compound & system & theory & remark & result \\
\hline
aqueous Si-O scission with HF₂⁻ as the etching species (Si(OSiH₃)₂F-OSiH₃ cluster for SiO₂) & 3 extra explicit H2O, [etchant] = 1 M, second alternative to the lowest path found, associative & PBE0-D3(BJ)/SMD//B3LYP-D4 & this method missed its lab check & ΔG‡(25 °C, largest rise from reactants or any earlier minimum) 58.7 kJ mol⁻¹ \\
aqueous Si–N bond cleavage in Si(NHSiH₃)₃-NH₂ (Si3N4 cluster model) by H2O with the assistance of H₃PO₄ & 3 additional explicit waters, etchant concentration 1 mol/L, associative mechanism, alternative to the lowest-energy path located & ωB97M-V/SMD//B3LYP-D4 & this method missed its lab check; ωB97M-V's Si-N barriers are far below those from measured etch rates & ΔG‡(25 °C, largest rise from reactants or any earlier minimum) 56.9 kJ mol⁻¹ \\
the aqueous oxidation of the Si-Si bond of SiH2(SiH3)-SiH3 (a cluster model of silicon) by Br2 & 3 further explicit waters, etchant at 1 mol/L, one-step oxidation & PBE0-D3(BJ)/SMD//B3LYP-D4 & this method missed its lab check; a lower path may exist & ΔG‡(25 °C, largest rise from reactants or any earlier minimum) 61.6 kJ mol⁻¹; log10 of the pseudo-first-order Eyring rate constant per bond in s⁻¹ at 25 °C and 1 mol/L etchant 2.0 \\
the aqueous oxidation of the Si-H bond of Si(SiH3)(CH3)(OH)-H (a cluster model of silicon with carbon) by H2O2 & 3 further explicit waters, etchant at 1 mol/L, an alternative to the lowest path found, one-step oxidation & ωB97M-V/C-PCM//B3LYP-D4 & this method missed its lab check; probably too high, as this functional overestimates saddles with a long O-O bond & ΔG‡(25 °C, largest rise from reactants or any earlier minimum) 162.5 kJ mol⁻¹ \\
Si–N bond scission by N(CH₃)₄⁺/OH⁻ in water for the Si(NH₂)₂(OH)-NHSiH₃ cluster model of silicon nitride & associative reaction path, 1 M etchant as a preformed complex, 3 added explicit waters & PBE0-D3(BJ)/SMD//B3LYP-D4 & this method missed its lab check; ωB97M-V's Si-N barriers are far below those from measured etch rates & ΔG‡(25 °C, largest rise from reactants or any earlier minimum) 67.1 kJ mol⁻¹; base-10 logarithm of the per-bond Eyring rate in s⁻¹ at 25 °C and a pre-associated etchant concentration of 1 mol L⁻¹ 1.0 \\
the aqueous cleavage of the Si-O bond of SiF3-OPO(OH)2 (a cluster model of phosphosilicate glass) by HF with H3O⁺ & 3 further explicit waters, etchant at 1 mol/L, its parts already together, associative path & LC-ωPBE-D3(BJ)/SMD//B3LYP-D4 & this method missed its lab check & ΔG‡(25 °C, largest rise from reactants or any earlier minimum) 26.4 kJ mol⁻¹; base-10 logarithm of the per-bond Eyring rate in s⁻¹ at 25 °C and a pre-associated etchant concentration of 1 mol L⁻¹ 8.2 \\
the aqueous oxidation of the Si-Si bond of SiH2(SiH3)-SiH3 (a cluster model of silicon) by ClO⁻ & 3 further explicit waters, etchant at 1 mol/L, multistep oxidation & r2SCAN-D4/SMD//B3LYP-D4 & this method missed its lab check & ΔG‡(25 °C, largest rise from reactants or any earlier minimum) 52.8 kJ mol⁻¹; log10 of the pseudo-first-order Eyring rate constant per bond in s⁻¹ at 25 °C and 1 mol/L etchant 3.5 \\
HF₂⁻-mediated Ge–Ge scission of GeH(GeH₃)(SiH₃)-GeH₃ (a cluster representing SiGe) in aqueous medium & adduct-free direct pathway, 1 M etchant, 3 added explicit waters & ωB97M-V/C-PCM//B3LYP-D4 & this method missed its lab check; ωB97M-V's barriers for Ge and SiGe are far above those from measured etch rates & ΔG‡(25 °C, largest rise from reactants or any earlier minimum) 158.4 kJ mol⁻¹; log10 of the pseudo-first-order Eyring rate constant per bond in s⁻¹ at 25 °C and 1 mol/L etchant -15.0 \\
aqueous cleavage of the Si-As bond of SiH2(OH)-AsH2 (a cluster model of arsenic-doped silicon) by HF & extra explicit waters: 3, etchant: 1 M, mechanism: associative & ωB97M-V/C-PCM//B3LYP-D4 & this method missed its lab check & ΔG‡(25 °C, largest rise from reactants or any earlier minimum) 60.7 kJ mol⁻¹; log10 of the pseudo-first-order Eyring rate constant per bond in s⁻¹ at 25 °C and 1 mol/L etchant 2.2 \\
aqueous SiH(SiH₃)₂-H + HF₂⁻ reaction (Si-H cleavage, Si cluster model) & extra explicit waters: 4, etchant: 1 M, mechanism: associative & PBE0-D3(BJ)/SMD//B3LYP-D4 & this method missed its lab check & ΔG‡(25 °C, largest rise from reactants or any earlier minimum) 77.5 kJ mol⁻¹; log10 of the pseudo-first-order Eyring rate constant per bond in s⁻¹ at 25 °C and 1 mol/L etchant -0.8 \\
the aqueous cleavage of the Ga-P bond of Ga(OH)2(H2O)-PH2 (a cluster model of GaP) by water (helped by NH3) & 3 further explicit waters, etchant at 1 mol/L, hydrolysis & PBE0-D3(BJ)/SMD//B3LYP-D4 & this method missed its lab check; the metal has fewer neighbors than in many solids, so may react far more easily than its film; the metal may hold too few waters; ωB97M-V's barriers on metals are below measured ones & ΔG‡(25 °C, largest rise from reactants or any earlier minimum) 74.1 kJ mol⁻¹; log10 of the pseudo-first-order Eyring rate constant per bond in s⁻¹ at 25 °C and 1 mol/L etchant -0.2 \\
aqueous cleavage of the Si-O bond of Si(OH)2-O in the ring Si(OH)2O(SiH2O)3 (a cluster model of SiO2) by HF2⁻ & extra explicit waters: 3, etchant: 1 M, mechanism: associative & ωB97M-V/C-PCM//B3LYP-D4 & this method missed its lab check & ΔG‡(25 °C, largest rise from reactants or any earlier minimum) 43.7 kJ mol⁻¹; log10 of the pseudo-first-order Eyring rate constant per bond in s⁻¹ at 25 °C and 1 mol/L etchant 5.1 \\